First-principles data

r2SCAN+rVV10 run on intermetallic YNi4Be (space group No. 187) finished: net spin moment = 0.00 μ_B/atom
r2SCAN+rVV10 run on strontium calcium silver oxide (Sr3CaAg2O6) (space group No. 8) (remark: the magnetic order is undecided) finished: net spin moment = 0.00 μ_B/atom
r2SCAN+rVV10 run on beryllium tin fluoride (BeSnF4) (space group No. 60) finished: net spin moment = 0.00 μ_B/atom
r2SCAN+rVV10 run on RbBS2 (space group No. 160) finished: net spin moment = 0.00 μ_B/atom